Calculated properties

Within ωB97M-V//r²SCAN+rVV10, the reaction Sn(SCH3)2* + 2 F* → Sn vacancy + SnF2(SCH3)2(g) at a top Sn atom (originally bonded to 6 F) on SnF4(001) (A = 1.65 nm² per surface cell) (remark: not checked against measurements; a state may be metastable) is found to have an etch product desorption energy of 3.92 eV. Hf on Ge's site next to Si on Ge's site in α-quartz GeO2 in P3121 (charge 0, C1 symmetry) was studied in PBEsol at r²SCAN's lattice, where its ⟨d(Si–O)⟩ over 4 O neighbors of the defect Si equals 1.633 Å. Within r²SCAN, platinum dialuminide (PtAl2) in Fm-3m (fluorite structure, uniaxial tension along [221], all other stress components relaxed) (remark: this method missed its lab check; in r2SCAN an instability sets in before the peak) is found to have an ideal tensile strength (first maximum of the true stress) of 20.0 GPa and a theoretical strength as a fraction of the modulus of elasticity E of 0.154. H_O in the TiN(001)/a-ZrO2/TiN(001) stack with 5.2 excess O per nm² (1.9 Å from the outermost atomic plane of the electrode at interface 1, coordinated by 1 Ti and 2 Zr, 8.6×10¹³ cm⁻²) was studied in GGA-PBEsol (remark: one site in one model; includes a wider rearrangement of the stack; only its sign was checked against measurements), where its ΔΦB,n (> 0 when the effective work function increases) equals -0.13 eV. Within r²SCAN+rVV10, one He atom in non-crystalline In2O3 (most favorable site in one cell, center to nearest glass atom 2.28 Å before insertion, shortest contact after insertion 2.36 Å for He–In, no thermal motion) (remark: a learned potential made the glass) is found to have a highest harmonic normal-mode frequency of the gas species with the glass network fixed of 440 1/cm, a guest harm. vib. freq. (2nd highest, glass fixed) of 350 1/cm and a 3rd highest harmonic vibrational wavenumber of the guest in the rigid glass of 300 1/cm. The band of the O-H stretch of weakly hydrogen-bonded OH bonded to Mg and Si (one mode per cell) at the reacting site after the step Mg-O-H* + Hf(NMe2)4 → Mg-O-Hf(NMe2)3* + HNMe2 (earlier: MgCp2 binds at O-H and loses Cp as CpH, then H2O replaces the grafted group's Cp with OH, releasing CpH) on α-cristobalite SiO2(101) with 4.9 single silanols per nm² (1.6 nm² cell) was studied in GGA-PBEsol (remark: such values missed their lab check in r2SCAN+rVV10; the product may have lower forms), where its harmonic frequency ω equals 3453 1/cm. The reaction Si-O + H2S → Si-SH + H-O of one molecule with one Si-O bond in SiO2 (amorphous, Si:OH = 6:1, model formula Si36O75H6) (representative scissile bond of 1.61 Å, attacked Si center 4-fold coordinated by O, departing O 2-fold by Si with a bond angle of 156°) was studied in r²SCAN+rVV10 (remark: this method missed its lab check on reaction energies; the glass is a bond-switching model), where its reaction energy ΔE referenced to the isolated molecule and the bare glass, negative if favorable equals 1.22 eV. A C atom (in a molecule with no bond to the surface; bonded to 2 H, N and C; C-N 1.46 Å, C-C 1.53 Å; one of 5 alike) of intact adsorbed Ta(NtBu)(NEt2)3 on NH2/NH-terminated β-Si3N4(0001) with 6.0 NH2 nm⁻² and 6.0 NH nm⁻² (adsorbed at an areal density of 0.67/nm²) was studied in r²SCAN ΔSCF on r²SCAN+rVV10 geometries (remark: not checked against measurements), where its core-level C 1s binding-energy shift (relative to C bonded to 2 H, N and C in gaseous Ta(NtBu)(NEt2)3, a mean over 6 such atoms) equals -0.57 eV, its initial-state part of the C 1s shift (relative to C bonded to 2 H, N and C in gaseous Ta(NtBu)(NEt2)3, a mean over 6 such atoms) equals 0.00 eV and its final-state (screening) part of the C 1s shift (relative to C bonded to 2 H, N and C in gaseous Ta(NtBu)(NEt2)3, a mean over 6 such atoms) equals -0.57 eV. Within r²SCAN on HSE06 geometries, the Ta_i defect in corundum (aluminum oxide) (charge -1, spin 1, about C1 symmetry, nucleus: Al with 6 O at 1.82 to 1.98 Å, 5.03 Å from the atom with the most spin) (remark: this charge is never the stable one; the ground state is unsure) is found to have a ²⁷Al CQ of -4.01 MHz and a Voronoi atomic spin population ρ of 0.005 electrons. Within r²SCAN+rVV10, the reaction GeH3SiH3(g) + H* → GeH3* + SiH4(g) (exchange with a surface group; the molecule's Ge atom gives one of its own H atoms to the leaving group, and takes the surface's) at a surface Ge atom on H-covered Ge(001)-2×1 (2.56 nm² cell) (remark: not checked against measurements) is found to have an E_ads before reaction (negative = bound) of -0.37 eV, a reaction energy from separated reactants to separated products of -0.40 eV, an energy of the adsorbed products relative to the separated reactants, before desorption of -0.61 eV and a desorption energy of the volatile product of 0.21 eV. An O atom (bonded to 3 Ga; 3.09 Å from the defect) at interstitial H (charge -1; as a hydroxyl; nearest metals Ga at 2.4 Å, Ga at 2.4 Å, Ga at 2.5 Å, Ga at 3.0 Å and Ga at 3.2 Å) in amorphous Ga2O3 was studied in r²SCAN (remark: not checked against measurements; a learned potential made the glass; metals trap two of the electrons; without the cell's charged background, about 0.2 eV higher per unit of positive charge; with the core hole its sign may differ), where its O 1s BE shift (initial state only) vs. mean O BE of the defect-free film equals -0.15 eV and its O 1s binding energy shift in the initial-state approximation, relative to the same atom without the defect equals 0.26 eV. Within harmonic transition-state theory on optB88-vdW//rev-vdW-DF2, the reaction C2H2* → 2 CH* on Sc/Si-terminated ScSi(010) (axes c < a < b) (remark: the same calculation in rev-vdW-DF2 missed its lab check on barriers) is found to have a log10(k1/s⁻¹), forward step, T = 200 °C of 0.8, a log10(k1/s⁻¹), forward step, T = 300 °C of 3.1, a log10(k1/s⁻¹), forward step, T = 400 °C of 4.7, a log10 of the backward rate constant in site⁻¹ s⁻¹ at 300 °C and unit coverages of 3.1 and a base-10 logarithm of the reactive sticking coefficient at 300 °C of 0.0. a vacuum-separated Hf0.5Zr0.5O2 (211) slab containing 5 cation planes and constructed from the antipolar orthorhombic structure (space group Pbca) (Miller indices referred to a 10.0 × 5.2 × 5.1 Å cell, alternating Hf and Zr planes, 4 O replaced by NH per 90 Å² cell on each surface) was studied in one-shot HSE06 on r²SCAN+rVV10 orbitals and geometries (remark: not checked against measurements; sensitive to the arrangement of H; the k-mesh can miss a band edge), where its ionization energy (IE) on the side with the higher vacuum energy equals 6.44 eV, its lower of the two faces' vacuum levels minus the valence band edge energy equals 6.39 eV, its electron affinity (EA) at the higher-vacuum-level face equals 1.63 eV, its electron affinity (E_vac − EC), lower-E_vac surface equals 1.59 eV and its calculated Eg (counting any surface states) equals 4.8 eV. Within rev-vdW-DF2, the reaction Ti(Cp)* → Ti* + (Cp)* on Si/Ti-terminated Ti5Si3(0001) is found to have a Ti–C distance in the transition state, breaking bond of 3.25 Å, a modulus of the imaginary harmonic frequency of the transition structure on a rigid slab of 121 1/cm and a zero-point vibrational energy correction to the forward reaction barrier of -0.08 eV. A nearest-neighbor C_S–Re_Mo pair in molybdenite (molybdenum disulphide) in P6_3/mmc (2H polytype, at the measured lattice, charge +1, atom: C with 1 Re at 2.01 Å, 2 Mo at 2.01 Å and 1 S at 2.57 Å, part of the defect) was studied in r²SCAN, where its ground-state q_Bader(C) equals -0.81 e. a bilayer of GaSe-type GaInS2 (S-Ga-In-S from the bottom) on GaSe in AbbA AccA stacking (registry given bottom first, anions in caps, strained to a shared lattice constant a) was studied in rev-vdW-DF2 (remark: not checked against measurements), where its change in electrostatic potential from the bottom vacuum to the top vacuum equals -297.2 mV. F on O's site next to Hf on Y's site in cubic Y2O3 in Ia-3 (in its lowest form at each charge) was studied in r²SCAN (remark: the pair may not be bound; its two charges lie on unlike sites or axes; not checked against measurements), where its (+2/0) transition level above the valence band equals 3.89 eV, its pressure coefficient of ε(+2/0) − EV equals 8 meV/GPa and its rate of change with pressure of EC − ET for the (+2/0) level equals 19 meV/GPa. the SiHCl3* → SiHCl2* + Cl* step on Si-terminated NiSi2(111) at a CH2CHCH2 precoverage of 5.2 nm⁻² (lateral cell area: 1.15 nm²) was studied in harmonic transition-state theory on r²SCAN+rVV10//rev-vdW-DF2 (remark: the same calculation in rev-vdW-DF2 missed its lab check on clean surfaces' barriers; the layer has a lower arrangement that the search missed; the surface itself rearranges; the search may have missed a lower arrangement of the layer; the barrier may be too low, as DFT didn't follow the whole path), where its log10 of the reactive sticking coefficient at 300 °C, neglecting site blocking by the layer equals -20.5. Within r²SCAN, the Cl_i defect in TiAlN2 in I4_1/amd (metastable kick-out configuration, Cl on an N site with that N pushed out, coordinated by 3 Al, 3 Ti and 5 N, N relaxed off-lattice, 0.24 Å from nearest ideal N site) is found to have a Bader charge on Cl of -0.97 e and a QTAIM atomic basin volume of Cl of 14.8 Å³. an extra Zr atom in hydrogenated amorphous silicon nitride (SiN:H) with 20% H (charge +1, Fermi level at mid-gap, mean over cells' lowest sites) was studied in r²SCAN (remark: not checked against measurements; the glass is a bond-switching model; the guest binds to a flaw of the glass in some cells), where its solution energy with respect to elemental bulk Zr equals -0.01 eV and its solution energy relative to an isolated Zr atom equals -5.68 eV. Within TASK, V_Al near the Al2O3/Al0.25Ga0.75N(0001) interface (6.0 Å inside Al0.25Ga0.75N from its Ga-polar (0001) interface with Al2O3 (interface 1), bonded to 4 N) (remark: one site in one model; the defect moves or rebonds away from this site; a broken-symmetry spin state; the same calculation in HSE06 missed its lab check) is found to have an effective correlation energy U for defect charge q = +2 of -0.26 eV and an effective correlation energy U for defect charge q = +1 of -0.12 eV. Within PBEsol on r²SCAN geometries, an extra Mn atom in hydrogenated amorphous silicon nitride (SiN:H) with 20% H (mean over cells' lowest sites) (remark: not checked against measurements; the glass is a bond-switching model; the guest binds to a flaw of the glass in some cells; inside a band) is found to have a (+3/+2) triple donor level above the valence band of -0.27 eV. An ordered monolayer of the sulfonic acid C6H6O3S (R-SO3H → RSO3* + H*, R = phenyl, H* on a surface anion) on adsorbate-free rutile-type SnO2(110) was studied in optB88-vdW on rev-vdW-DF2 geometries (remark: not checked against measurements; sensitive to the slab's thickness; a small difference, which magnifies errors), where its incremental reaction energy per added molecule (2.33 → 3.11 nm⁻², negative if exothermic) equals -2.3 eV. Al(N(CH3)2)F2(ad) dissociation to Al(N(CH3)2)F(ad) + F(ad) over Ni2Al3(10-11) (Al termination) was studied in optB88-vdW//rev-vdW-DF2 (remark: the same calculation in rev-vdW-DF2 missed its lab check), where its activation energy from the adsorbed reactant equals 0.56 eV and its transition-state energy referenced to the vapour-phase reactant equals -2.45 eV. the gas-phase ligand-exchange reaction MoHF5 + SiH4 → MoH2F4 + SiH3F was studied in ωB97M-V//ωB97X-D3(BJ) (remark: not checked against measurements; a lower saddle may exist), where its enthalpy barrier at 298 K with respect to the free reactants on the singlet potential energy surface equals 56.2 kJ/mol. gaseous AlBr3(py) (name: tribromo(pyridine)aluminium) was studied in CCSD(T)//ωB97X-D3(BJ) (remark: not checked against measurements), where its vertical IE equals 9.82 eV, its adiabatic ionization energy equals 9.17 eV, its vertical first electron affinity equals 0.93 eV, its adiabatic electron affinity EA_ad equals 1.45 eV and its anion vertical detachment energy equals 1.72 eV. Within r²SCAN+rVV10, a 6-layer stack of WSe2 in AbA BcB CaC AbA CaC BcB stacking (sites lettered from the bottom, anions in capitals) (remark: not checked against measurements) is found to have an atom-averaged electrostatic potential of layer 5 minus that of layer 4 (counting from the bottom) of 47.5 mV, an electron transfer into layer 5 from the underlying layer 4 of -1.47 ×10¹² cm⁻², an atom-averaged electrostatic potential of layer 6 minus that of layer 5 (counting from the bottom) of 40.3 mV and an electron transfer into layer 6 from the underlying layer 5 of -1.35 ×10¹² cm⁻². The etch step (*GeH)(*Si)2SiH + Cl2(g) → (*Si)2SiHCl + *GeHCl (Cl2 breaking the Si-Ge dimer bond) on (100) surface of Si0.5Ge0.5 in the 2×1 reconstruction with one H at each end of every dimer (reacting Si initially bonded to H (1.49 Å), Si (2.35 Å), Si (2.36 Å) and Ge (2.46 Å), breaking the 2.46 Å bond, cell area 1.22 nm²) was studied in HSE06-D3(BJ)//r²SCAN+rVV10 with a ωB97M-V cluster correction (remark: not checked against measurements; one random arrangement of the alloy; the molecule's second half may instead land elsewhere or escape), where its product energy relative to the separated reactants equals -3.31 eV. An O atom (bonded to 1 H at 0.96 Å, 1 Zn at 2.01 Å and 2 In at 2.21 to 2.46 Å; bonded to the added H; 2.0 Å into the amorphous InGaZnO4 from the interface) at an O vacancy with added H (charge +3; 1.6 Å into the amorphous InGaZnO4 from the interface) in a stack of amorphous InGaZnO4 capped with amorphous Al2O3 was studied in PBEsol ΔSCF on HSE06 geometries (remark: atoms' shifts narrowly missed their lab check; one small model of the interface; includes a wider rearrangement of the stack; an unsure alignment; atoms move off their sites; the passivant doesn't stay bonded at the defect), where its O 1s binding energy shift relative to the average inside the defect-free amorphous InGaZnO4 equals 2.58 eV, its O 1s binding energy shift due to initial-state effects, relative to the line averaged over the interior of the amorphous InGaZnO4 before the defect is introduced equals 1.85 eV and its final-state contribution to the O 1s core-level shift relative to the mean line inside defect-free amorphous InGaZnO4 equals 0.73 eV. Within r²SCAN, an O atom (bonded to 3 In and 1 Ga; 2.72 Å from the defect) at interstitial H (charge +1; as a hydroxyl; nearest metals Ga at 2.5 Å, Zn at 2.6 Å, Zn at 2.8 Å, In at 2.9 Å and In at 2.9 Å) in amorphous phase of In-Ga-Zn-O with 2:3:1 cation stoichiometry (remark: not checked against measurements; a learned potential made the glass; without the cell's charged background, about 0.2 eV higher per unit of positive charge; with the core hole its sign may differ) is found to have an O 1s BE shift (initial state only) vs. mean O BE of the defect-free film of 0.07 eV and an O 1s binding energy shift in the initial-state approximation, relative to the same atom without the defect of 0.09 eV. An O atom (neighbours Ga at 1.87 Å (which has 4 O), Zn at 2.01 Å (4 O), Zn at 2.06 Å (4 O), In at 2.15 Å (5 O)) in amorphous phase of In-Ga-Zn-O with 1:3:6 cation stoichiometry (sample 8, generated by quenching, no defect introduced, smeared by 1 eV, energy axis anchored to the peak position measured for ZnO) was studied in LAK with a full core hole on r²SCAN geometries (remark: not checked against measurements; a learned potential made the glass), where its O K-edge σ_abs at peak 1 of 4 equals 1.26 Mb, its peak absorption cross section at the oxygen K edge (2nd peak out of 4) equals 0.66 Mb, its O K-edge NEXAFS cross section at the 3rd of 4 maxima equals 0.44 Mb and its O K-edge absorption cross section at the 4th of 4 peaks equals 0.43 Mb. the reaction Al(CH3)2Cl* → Al(CH3)2* + Cl* on Al-terminated Al3Ta(110) precovered with 8.6 C per nm² (1.4 nm² cell) was studied in r²SCAN+rVV10//rev-vdW-DF2 (remark: the same calculation in rev-vdW-DF2 missed its lab check on clean surfaces' barriers; the surface itself rearranges; the layer rearranges into a higher form than its reference, and a lower one may exist; the layer rearranges into a lower form than its reference; the layer has a lower arrangement that the search missed; may include a further rebuilding of the surface; further bonds break past the saddle), where its reverse barrier referenced to the products adsorbed separately equals 1.16 eV.